First-principles data

Formula	Case	Method	Remark	Result
t-HfO2:Ba (P42/nmc) with 3.12% Ba on the cation sublattice and 1.56% charge-compensating V_O on the O sublattice	clamped to the polar phase's (001) plane at -2% biaxial strain, in its own lowest orientation, one quasi-random Hf31BaO63 cell	r2SCAN+rVV10	this method missed its lab check; the tetragonal cell is distorted, and is tetragonal only on average	mean static permittivity (at fixed strain) 28.8; static permittivity normal to the film (at fixed strain, with its fourfold axis in the film's plane) 27.0; lowest principal static permittivity (at fixed strain) 24.9; middle principal static permittivity (at fixed strain) 26.5; highest principal static permittivity (at fixed strain) 35.0
tetragonal (P42/nmc) HfO2 with Mg on 9.38% of the cation sites and compensating vacancies on 4.69% of the O sites	stress-free, one quasi-random Hf29Mg3O61 cell	DFT-PBEsol	the same calculation in r2SCAN+rVV10 missed its lab check; the tetragonal cell is distorted, and is tetragonal only on average; nearer to cubic than to tetragonal	mean static permittivity (at fixed strain) 27.3; lowest principal static permittivity (at fixed strain) 25.0; middle principal static permittivity (at fixed strain) 26.2; highest principal static permittivity (at fixed strain) 30.5
C-doped monoclinic Hf0.5Zr0.5O2 (P21/c) with 12.5% of cation sites substituted	stress-free, one quasi-random Hf14Zr14C4O64 cell	DFT-PBEsol	-	mean static permittivity (at fixed strain) 16.5; lowest principal static permittivity (at fixed strain) 15.4; middle principal static permittivity (at fixed strain) 16.4; highest principal static permittivity (at fixed strain) 17.8
tetragonal (P42/nmc) Hf0.5Zr0.5O2 with Ga on 6.25% of the cation sites and compensating vacancies on 1.56% of the O sites	clamped to the polar phase's (111) plane at +3% biaxial strain, in its own lowest orientation, one quasi-random Hf15Zr15Ga2O63 cell	DFT (r2SCAN)	the same calculation in r2SCAN+rVV10 missed its lab check; the tetragonal cell is distorted, and is tetragonal only on average	mean static permittivity (at fixed strain) 40.8; static permittivity normal to the film (at fixed strain, with its fourfold axis at about 55° to the film's normal) 32.5; lowest principal static permittivity (at fixed strain) 18.8; middle principal static permittivity (at fixed strain) 36.7; highest principal static permittivity (at fixed strain) 67.0
HfO2 in the polar orthorhombic (Pca2₁) phase with anion-site N (3.12%) and compensating vacancies on 1.56% of the O sites	stress-free, Hf32O61N2 cell	DFT (r2SCAN)	-	mean static permittivity (at fixed strain) 21.4; static permittivity along the long axis a (at fixed strain) 19.3; static permittivity along b (at fixed strain) 22.7; static permittivity along the polar axis c (at fixed strain) 22.3
Pca2₁ Hf0.5Zr0.5O2 with 6.25% Sc on cation sites, compensated by vacancies on 1.56% of O sites	(111) film at -2% biaxial strain, one quasi-random Hf15Zr15Sc2O63 cell	r2SCAN+rVV10	not checked against measurements	mean static permittivity (at fixed strain) 21.7; static permittivity normal to the film (at fixed strain) 22.4; mean optical permittivity 4.86; static permittivity along the long axis a (at fixed strain) 18.8; static permittivity along b (at fixed strain) 22.4; static permittivity along the polar axis c (at fixed strain) 23.7
Hf0.5Zr0.5O2 in the monoclinic P21/c phase with cation-site fractions of 12.5% Al and 6.25% Ce and a compensating O-site vacancy fraction of 3.12%	stress-free, one quasi-random Hf13Zr13Al4Ce2O62 cell	hybrid DFT (HSE06)	-	mean static permittivity (at fixed strain) 19.0; lowest principal static permittivity (at fixed strain) 16.6; middle principal static permittivity (at fixed strain) 19.1; highest principal static permittivity (at fixed strain) 21.4
anatase-phase TiO2	(101) film at -3% biaxial strain, space group C2/m, the ideal anatase cell's axes, single domain at 0 K and fixed strain	DFT (LDA)	the same calculation in r2SCAN+rVV10 missed its lab check	mean static permittivity 37.4; static permittivity normal to the film 55.2; static permittivity along a 53.6; static permittivity along b 34.5; static permittivity along c 24.0
Pca2₁ ZrO2 with 3.12% Ba on cation sites, compensated by vacancies on 1.56% of O sites	(001) film at -3% biaxial strain, one quasi-random Zr31BaO63 cell	DFT-PBEsol	not checked against measurements	mean static permittivity (at fixed strain) 24.5; static permittivity normal to the film (at fixed strain) 28.1; mean optical permittivity 5.52; static permittivity along the long axis a (at fixed strain) 20.8; static permittivity along b (at fixed strain) 24.5; static permittivity along the polar axis c (at fixed strain) 28.1
polar orthorhombic (Pca21) HfO2 with Ti on 6.25% of the cation sites	(001) film at -2% biaxial strain, one quasi-random Hf30Ti2O64 cell	DFT (LDA)	not checked against measurements	mean static permittivity (at fixed strain) 21.1; static permittivity normal to the film (at fixed strain) 21.3; mean optical permittivity 5.33; static permittivity along the long axis a (at fixed strain) 19.0; static permittivity along b (at fixed strain) 23.1; static permittivity along the polar axis c (at fixed strain) 21.3
monoclinic (P21/c) HfO2 with Ca on 3.12% of the cation sites and compensating vacancies on 1.56% of the O sites	clamped to the polar phase's (001) plane at +3% biaxial strain, in its own lowest orientation, one quasi-random Hf31CaO63 cell	DFT-PBEsol	not checked against measurements	mean static permittivity (at fixed strain) 18.5; static permittivity normal to the film (at fixed strain, with its long axis in the film's plane and its twofold axis in the film's plane) 20.2; mean optical permittivity 4.87; lowest principal static permittivity (at fixed strain) 15.9; middle principal static permittivity (at fixed strain) 19.3; highest principal static permittivity (at fixed strain) 20.3
polar orthorhombic (Pca21) HfO2 with Sc on 6.25% of the cation sites and compensating vacancies on 1.56% of the O sites	(111) film at -1% biaxial strain, one quasi-random Hf30Sc2O63 cell	DFT (LDA)	not checked against measurements	mean static permittivity (at fixed strain) 20.4; static permittivity normal to the film (at fixed strain) 20.8; mean optical permittivity 5.13; static permittivity along the long axis a (at fixed strain) 18.3; static permittivity along b (at fixed strain) 21.9; static permittivity along the polar axis c (at fixed strain) 20.9
t-ZrO2:Al (P42/nmc) with 12.5% Al on the cation sublattice and 3.12% charge-compensating V_O on the O sublattice	stress-free, one quasi-random Zr28Al4O62 cell	DFT (LDA)	the same calculation in r2SCAN+rVV10 missed its lab check; the tetragonal cell is distorted, and is tetragonal only on average	mean static permittivity (at fixed strain) 26.0; lowest principal static permittivity (at fixed strain) 22.1; middle principal static permittivity (at fixed strain) 26.3; highest principal static permittivity (at fixed strain) 29.5
Ruddlesden-Popper Sr5Ti4O13	(001) film clamped to the lattice of SrVO3, space group Ccce, the ideal Ruddlesden-Popper cell's axes a ≤ b, single domain at 0 K and fixed strain	DFT (LDA)	the same calculation in r2SCAN+rVV10 missed its lab check	mean static permittivity 75.5; static permittivity normal to the film 60.2; static permittivity along a 83.2; static permittivity along b 83.2; static permittivity along c 60.2
polar orthorhombic HfO2 (space group Pca2_1) with 6.25% of the cations replaced by Al and 3.12% of the anions replaced by F	stress-free, one quasi-random Hf30Al2O62F2 cell	DFT-PBEsol	-	mean static permittivity (at fixed strain) 23.1; static permittivity along the long axis a (at fixed strain) 21.2; static permittivity along b (at fixed strain) 24.5; static permittivity along the polar axis c (at fixed strain) 23.6
monoclinic ZrO2 of space group P21/c doped with Ta at a 6.25% cation-site fraction and N at a 3.12% anion-site fraction	stress-free, one quasi-random Zr30Ta2O62N2 cell	DFT (r2SCAN)	-	mean static permittivity (at fixed strain) 20.7; lowest principal static permittivity (at fixed strain) 16.8; middle principal static permittivity (at fixed strain) 22.2; highest principal static permittivity (at fixed strain) 23.2